Q: What does PET-MAD-S 1.6 (machine-learned potential) give for RuPtAl₂ (Fmm2)?
A: The shear modulus (Hill average) is 104.0 GPa, the Young's modulus (Hill average) is 264.5 GPa, the highest zone-centre vibration of the computed cell is 419.3 cm⁻¹, the energy relative to the P4/mmm order with 67% unlike pairs is 21.27 meV/atom, the Poisson's ratio (Hill average) is 0.272 and the longitudinal speed of sound in a polycrystal is 5.590 km/s.

Task: estimate the MGGAC result for Ca2HfNb3Ir4 (C222) (at 2 GPa).
Answer: density of states within about 0.2 eV of the Fermi level 0.363 states/eV per atom

Task: estimate the HSE06 result for BaSrLa2CoTe2O12 (R3).
Answer: hole mass (harmonic mean over directions) 5.136 m_e and largest spin moment on one atom 2.707 μB

Q: What does LDA give for RuF₂Cl₂ (Cmmm) (remark: not the ground state)?
A: The formation energy is -1.29 eV per atom.